hydroxylated ($\bar{1}$11) face of monoclinic-phase HfO$_{2}$ with singly coordinated OH at 2.3 nm⁻² and bridging OH at 2.3 nm⁻², loss peak (mostly the O-H stretch of OH bonded to Hf) in the infrared difference spectrum (after less before, reacting groups only, field normal to the surface, 20 cm-1 line width) of the step O-H* + AlMe3 → O-AlMe2* + CH4, 1.3 nm² cell by r2SCAN+rVV10 (remark: not checked against measurements; the product may have lower forms) => integrated IR intensity of a single line as high as the loss peak, per cell 13 km/mol
amorphous InGaZnO4 with 6.9 OH per nm², loss peak (mostly the symmetric C-H stretch of CH2 bonded to C and N) in the infrared difference spectrum (after less before, reacting groups only, field normal to the surface, 20 cm-1 line width) of the step O-SiH2(NEt2)* + H2O → O-SiH2(OH)* + HNEt2 (earlier: SiH2(NEt2)2 binds at O-H and loses NEt2 as HNEt2), 1.2 nm² cell by r2SCAN+rVV10 (remark: not checked against measurements; one small patch, and a learned potential made the glass; the product may have lower forms) => integrated IR intensity of a single line as high as the loss peak, per cell 27 km/mol